Compound	Symmetry	Theory	Result
SSe3Sr4	Pm-3m, No. 221	PET-OMat-S (machine-learned potential)	mean phonon thermal conductivity κph at a temperature of 300 K 6.640 W/m-K; Tr(κL)/3 at 300 K with zero isotopic mass variance 6.733 W/m-K
Cd2Hg2Se3Te	P-4m2, No. 115	PET-OMat-S (machine-learned potential)	bulk modulus 40 GPa